Simulation summary

Rb4OI [#129] was studied in r2SCAN+rVV10, where its bulk modulus equals 9 GPa.

Within r2SCAN+rVV10, BaSb2S4 [#14] is found to have a bulk modulus of 33 GPa.

Sc3ZrN4 [Cmmm] was studied in DFT (r2SCAN), where its bulk modulus equals 226 GPa.

Within DFT (r2SCAN), AgGa7Si8O28 [#1] is found to have a bulk modulus of 126 GPa.

Nb3Mo3AlSn [R3] was studied in DFT (r2SCAN), where its bulk modulus equals 199 GPa.

Sc5GeS5 [#12] was studied in DFT (r2SCAN), where its bulk modulus equals 83 GPa.

Within DFT (r2SCAN), CdGa2GeN4 [#121] is found to have a bulk modulus of 180 GPa.

Mg2Cd3TeS4 [I-4m2] was studied in r2SCAN+rVV10, where its bulk modulus equals 57 GPa.

Sn2GeSi [I-42d] was studied in DFT (r2SCAN), where its bulk modulus equals 59 GPa.

Within DFT (r2SCAN), ThCu2As2 [#62] is found to have a bulk modulus of 111 GPa.

TaV2C [#63] was studied in DFT (r2SCAN), where its bulk modulus equals 270 GPa.

Within r2SCAN+rVV10, InAsTe3 [P21/c] is found to have a bulk modulus of 14 GPa.

Mn2HfSe6 [#164] was studied in r2SCAN+U, where its bulk modulus equals 24 GPa.

Within r2SCAN+rVV10, Sc2O2S [#194] is found to have a bulk modulus of 154 GPa.

Sc8CoNi2 [#12] was studied in r2SCAN+rVV10, where its bulk modulus equals 75 GPa.

CoCu3Al6 [#156] was studied in DFT (r2SCAN), where its bulk modulus equals 127 GPa.

Ba3InAs3 [#62] was studied in r2SCAN+rVV10, where its bulk modulus equals 35 GPa.

Ti2AlB6 [#191] was studied in DFT (r2SCAN), where its bulk modulus equals 234 GPa.

Within DFT (r2SCAN), CrNi3Sb4 [#164] is found to have a bulk modulus of 106 GPa.

Within DFT (r2SCAN), PdInSb [#131] is found to have a bulk modulus of 89 GPa.

Within DFT (r2SCAN), Pt5SnSi [P4/mmm] is found to have a bulk modulus of 224 GPa.

Ba4AuSn11O16 [P1] was studied in DFT (r2SCAN), where its bulk modulus equals 32 GPa.

Pd5Se2 [#15] was studied in r2SCAN+rVV10, where its bulk modulus equals 140 GPa.

Within r2SCAN+rVV10, Ag2CuTaTe4 [#111] is found to have a bulk modulus of 27 GPa.